Simulation summary

HISS run on amorphous gallium zinc oxide (5:1 Ga:Zn) with one O replaced by Cl, at an O site originally bonded to Ga at 1.83 Å, Ga at 1.84 Å, Ga at 1.92 Å (remark: a learned potential made the glass; not checked against measurements; one site in one model) finished: reaction energy of filling the O vacancy (negative if favourable) (from ½Cl2, charge 0 when empty and +1 when filled, Fermi level at the conduction band minimum) = 0.71 eV, reaction energy of filling the O vacancy (negative if favourable) (from ½Cl2, charge +2 when empty and +1 when filled, Fermi level at the conduction band minimum) = -2.77 eV
PBEsol on HSE06 geometries run on alpha-quartz silica, V_Si–Li_i complex, charge -2, spin 1/2, about C1 symmetry, nucleus: O with 1 Si at 1.60 Å and 1 Li at 1.89 Å, with the most spin (remark: HSE06, which gave the structure, may spread the hole too far) finished: isotropic ¹⁷O hyperfine coupling a = -32.2 MHz, axial ¹⁷O hyperfine coupling b (A∥ = a + 2b) = -81.8 MHz, quadrupole coupling eQVzz/h of ¹⁷O = -8.22 MHz, net spin on the atom (in its Voronoi cell) = 0.539 electrons
ωB97M-V//PBE0-D3(BJ) run on gas-phase reaction Al(CH3)ClF → AlF + CH3Cl (remark: not checked against measurements) finished: reaction enthalpy at 298 K = 276.0 kJ/mol
DD-RSH-CAM run on trigonal lithium niobate, As_Nb finished: distance from the As atom to its nearest neighbour, O (charge +4) = 1.65 Å, displacement of the As atom from the lattice site (charge +4) = 1.06 Å, distance from the As atom to its nearest neighbour, O (charge +2) = 1.65 Å, displacement of the As atom from the lattice site (charge +2) = 0.65 Å, distance from the As atom to its nearest neighbour, O (charge 0) = 1.76 Å, displacement of the As atom from the lattice site (charge 0) = 0.06 Å
PBEsol ΔSCF on r2SCAN+rVV10 geometries run on RuAl(110) (clean surface), surface Ru atom (bonded to 6 Al and 4 Ru, and to C of the adsorbate; 0.1 Å above the adsorbate-free surface's top heavy atom; Ru-Al 2.53 to 2.67 Å, Ru-Ru 2.93 to 3.08 Å, Ru-adsorbate C 1.87 Å) beside reacted W(CO)6 (split into C4O4W (on Al and Ru) and 2 × CO (on Ru)), coverage 1.00 per nm² (remark: its lab check passed, but had no case like this; other products may be lower) finished: core-level Ru 3d5/2 binding-energy shift (relative to the substrate's own line) = 0.52 eV
PBEsol ΔSCF on HSE06 geometries run on nitrided SiO2/4H-SiC(11-20), Si atom (bonded to 1 O at 1.65 Å, 1 N at 1.79 Å and 2 C at 1.80 to 1.92 Å; 1.8 Å from the defect's centre; 0.7 Å into the 4H-SiC from the interface) at a C dangling bond (backed by three Si) (charge -1; 0.7 Å into the 4H-SiC from the interface) in a stack (remark: atoms' shifts narrowly missed their lab check; one small model of the interface; the frozen core made Si's shifts 12% too large in test molecules) finished: core-level Si 2p binding-energy shift (relative to the mean line inside the 4H-SiC without the defect) = -0.07 eV, initial-state part of the Si 2p shift (relative to the mean line inside the 4H-SiC without the defect) = -0.45 eV, final-state (screening) part of the Si 2p shift (relative to the mean line inside the 4H-SiC without the defect) = 0.38 eV
DD-PBE0 run on N on O's site in amorphous In-Zn oxide (In:Zn = 1:1), at an O site originally bonded to In at 2.08 Å, In at 2.09 Å, In at 2.26 Å, In at 2.33 Å, Fermi level at the conduction band minimum, against ½N2 and ½O2 (remark: a learned potential made the glass; not checked against measurements, and a related check on crystals missed; one site in one model; includes a lasting rearrangement of the glass) finished: formation energy (charge -1) = 4.24 eV
scalar-relativistic ωB97M-V run on La + Ir system (two neutral atoms in free space), lowest electronic state found, head-on collision, by centre-of-mass energy (remark: not checked against measurements) finished: distance of closest approach (at 1000 eV) = 0.769 Å, distance of closest approach (at 3000 eV) = 0.569 Å